r²SCAN gives Ga₃Al₃P₄N₂ (P3m1) a ΔHf of -0.54 eV atom⁻¹. r²SCAN gives TiCoIrPt (P4₂22) a ΔHf of -0.41 eV atom⁻¹. PET-OMat-S (machine-learned potential) gives RbNaPb2Bi2 (P3m1) a ΔHf of -0.18 eV atom⁻¹. r²SCAN gives V₂ReAl (P4₂/mmc) a ΔHf of -0.37 eV atom⁻¹. PET-MAD-S 1.6 (machine-learned potential) gives Ta₂Nb₂SiC₂ (R3m) (R3m order with 29% unlike pairs) a ΔHf of -0.56 eV atom⁻¹. r²SCAN gives TiMo2Si3C6 (P3m1) a ΔHf of -0.05 eV atom⁻¹. PET-OMat-S (machine-learned potential) gives Cu₂Pb₃Se₃Te₂ (R3̄m) a ΔHf of -0.17 eV atom⁻¹. GGA-PBEsol predicts that Au₄Cu₃ (Immm) has a ΔHf of -0.05 eV atom⁻¹. BEEF-vdW predicts that Ba₂TiO₃H (Immm) has a ΔHf of -2.39 eV atom⁻¹. PET-OMat-S (machine-learned potential) gives YCd₄ (Pmma) a ΔHf of -0.21 eV atom⁻¹. HSE06 gives calcium dioxide (I4/mmm) (remark: doubtful: it includes the strain energy of another functional's geometry) a ΔHf of -1.89 eV atom⁻¹. When it is measured, the formation enthalpy is -661 kJ/mol, or -2.28 eV/atom (298 K). r²SCAN predicts that PuOs2Si2 (I4/mmm) has a ΔHf of -0.71 eV atom⁻¹. LDA gives AgSn (P6₃/mmc) a ΔHf of 0.04 eV atom⁻¹. PET-OMat-S (machine-learned potential) predicts that Ti3VC2P2 (P-6m2) (P-6m2 order with 15% unlike pairs) has a ΔHf of -0.96 eV atom⁻¹. BEEF-vdW predicts that MgBeSe₂ (I4̄2d) has a ΔHf of -0.99 eV atom⁻¹. HSE06 predicts that CdZn₅S₅Se (P3m1) (remark: doubtful: it includes the strain energy of another functional's geometry) has a ΔHf of -0.87 eV atom⁻¹. r²SCAN gives In₂Al₄PSb₅ (Cm) a ΔHf of -0.27 eV atom⁻¹. PET-OMAD-S (machine-learned potential) predicts that Cs2CaCd2S4 (C2/m) has a ΔHf of -1.21 eV atom⁻¹. rev-vdW-DF2 predicts that Au₂N₄TeSe (P1̄) (P-1 order with 100% unlike pairs) has a ΔHf of 0.02 eV atom⁻¹. GGA-PBEsol gives Ti₁₀PdPt (C2/m) a ΔHf of -0.28 eV atom⁻¹. GGA-PBEsol gives ZnTi₂Te₄ (C2/m) a ΔHf of -0.57 eV atom⁻¹. GGA-PBEsol gives CaLaCuSSe₂ (Cmcm) a ΔHf of -1.59 eV atom⁻¹. PET-OMat-S (machine-learned potential) predicts that CoV3P4 (Pm) has a ΔHf of -0.71 eV atom⁻¹. PET-MAD-S 1.6 (machine-learned potential) predicts that Rb₂Sc₂Sb₂S (I4/mmm) has a ΔHf of -1.25 eV atom⁻¹.